{"formula": "GaSbO4", "sg": "C2/m", "case": "with the lattice vectors of ScSbO4", "xc": "r2SCAN meta-GGA", "average distance from each atom to its closest neighbor [Å]": 1.955, "average of the 6 shortest interatomic distances from the Ga site [Å]": 2.095}
{"formula": "MgCdSSe", "sg": "Pmm2", "xc": "vdW-DF-cx", "mean atomic volume [A^3/atom]": 26.0}
{"formula": "BaMn2BiAs", "sg": "I4mm", "xc": "r2SCAN meta-GGA", "remark": "not the ground state; doubtful: it relaxed to a cell whose proportions differ from the given one's by over 8%", "lowest zone-centre optic mode frequency (negative when imaginary) [cm⁻¹]": 67.55}
{"formula": "Ba2Pb2As2O", "sg": "I4/mmm", "xc": "HSE06 hybrid DFT", "calculated electronic band gap [eV]": 0.00}
{"formula": "W2IrNi", "sg": "Pmm2", "case": "uniaxial [100] strain of +3%", "xc": "r2SCAN+SOC", "electronic density of states near the Fermi level (within about 0.2 eV) [states/eV per atom]": 0.634, "mean magnitude of the group velocity on the Fermi surface [10⁵ m/s]": 4.087, "uniaxial tensile stress (negative in compression) [GPa]": 12.48}
{"formula": "HfScInAl", "sg": "I4/mmm", "xc": "DFT (PBEsol)", "elastic modulus C33 [GPa]": 141.2, "elastic modulus C44 [GPa]": 76.28, "Poisson's ratio ν_H in the Hill approximation": 0.275, "longitudinal sound velocity v_l (polycrystalline) [km/s]": 4.570, "speed of sound (shear waves, polycrystal) [km/s]": 2.546, "Debye characteristic temperature from elastic data [K]": 312.1}
{"formula": "CrGe2", "sg": "Fmmm", "xc": "DFT-LDA", "electronic density of states near the Fermi level (within about 0.4 eV) [states/eV per atom]": 0.381, "highest Γ-point phonon frequency of the simulation cell [cm⁻¹]": 297.9}
{"formula": "BaAgO2", "sg": "P4/mmm", "xc": "r2SCAN meta-GGA", "mean atomic volume [A^3/atom]": 16.7}
{"formula": "Mg2PbGeSb4", "sg": "I-4", "xc": "r2SCAN meta-GGA", "lowest zone-centre optic mode frequency (negative when imaginary) [cm⁻¹]": 40.47}
{"formula": "Ti2PtNiGe2", "sg": "R3m", "case": "uniaxial [0001] strain of -2%", "xc": "DFT (PBEsol)", "remark": "without LO-TO splitting", "highest phonon wavenumber at q = 0 (without LO–TO splitting) [cm⁻¹]": 302}
{"formula": "BaGe2I6", "sg": "R-3m", "xc": "r2SCAN+rVV10", "remark": "without LO-TO splitting", "highest phonon wavenumber at q = 0 (without LO–TO splitting) [cm⁻¹]": 165}
{"formula": "Ag2Zn3", "sg": "R-3m", "xc": "rMS-RPBEl", "electronic density of states near the Fermi level (within about 0.2 eV) [states/eV per atom]": 0.219}
{"formula": "Sn5Ge4Si", "sg": "I-4", "xc": "HSE03", "electronic density of states near the Fermi level (within about 0.4 eV) [states/eV per atom]": 0.025, "excess enthalpy over a mechanical mixture of I-4 Ge9Si and I-4 Sn9Si [meV/atom]": 33.29}
{"formula": "AlB2", "sg": "P6/mmm", "case": "uniaxially strained by +1% along [0001], zero transverse strain", "xc": "HSE06 hybrid DFT", "lowest zone-centre optic mode frequency (negative when imaginary) [cm⁻¹]": 290.5}
{"formula": "SbPO4", "sg": "Cmcm", "xc": "HSE06 hybrid DFT", "remark": "doubtful", "orientationally averaged effective hole mass (harmonic average) [m_0]": 0.649}
{"formula": "W2CuRuIr2Rh2", "sg": "C222", "xc": "HSE06 hybrid DFT", "mean atomic volume [A^3/atom]": 13.9}
{"formula": "ZrIrCoAl", "sg": "F-43m", "xc": "vdW-DF2", "magnetization M [μB per atom]": 0.25}
{"formula": "IrRh2Pt", "sg": "I-4m2", "xc": "HSEsol", "electronic density of states near the Fermi level (within about 0.2 eV) [states/eV per atom]": 0.960, "mean magnitude of the group velocity on the Fermi surface [10⁵ m/s]": 5.244}
{"formula": "LaAu2ZnCd", "sg": "F222", "xc": "r2SCAN meta-GGA", "electronic density of states near the Fermi level (within about 0.4 eV) [states/eV per atom]": 0.497, "highest Γ-point phonon frequency of the simulation cell [cm⁻¹]": 162.8, "excess enthalpy over a mechanical mixture of I4/mmm LaAu2Zn2 and I4/mmm LaAu2Cd2 [meV/atom]": 21.74}
{"formula": "La3Au3SbP2H3", "sg": "R3", "xc": "SevenNet-0+D3(BJ) (machine-learned potential)", "mean atomic volume [A^3/atom]": 18.2}
{"formula": "MgCdSnSeS2", "sg": "Cm", "xc": "DFT (PBEsol)", "remark": "doubtful", "electron effective mass [m_0]": 0.26}
{"formula": "beta-As2Te3", "sg": "R-3m", "case": "uniaxially strained by -4.5% along [0001], zero transverse strain", "xc": "r2SCAN+D3(BJ)", "lowest zone-centre optic mode frequency (negative when imaginary) [cm⁻¹]": -38.06}
{"formula": "VCoGa2", "sg": "P4/mmm", "xc": "DFT (PBEsol)", "heat of formation [eV per atom]": -0.26}
{"formula": "Ta2W2Ti", "sg": "P-1", "xc": "DFT (PBEsol)", "electronic density of states near the Fermi level (within about 0.4 eV) [states/eV per atom]": 1.054, "highest Γ-point phonon frequency of the simulation cell [cm⁻¹]": 262.4}